DFT results

Within PET-OMat-S (machine-learned potential), the Cr-Ru-Ir-Ga compound CrRuIrGa (R3m) is found to have a VRH shear modulus G of 110.3 GPa, a polycrystalline Young's modulus (Hill) of 286.0 GPa, a c11 of 397.1 GPa, a c12 of 161.0 GPa, a c13 of 141.6 GPa and a c33 of 418.0 GPa.
Within SevenNet-l3i5 (machine-learned potential), La4AlSbSe2 (P2/m) is found to have an atomic volume of 32 Å³/atom.